First-principles data

* Pt<sub>2</sub>AlTh in Cmcm: MACE-MPA-0 (machine-learned potential) (remark: doubtful: the cell and its end members may not have kept one structure) energy of mixing from ThPt3 and ThAl3 in the P63/mmc structure -205.8 meV/atom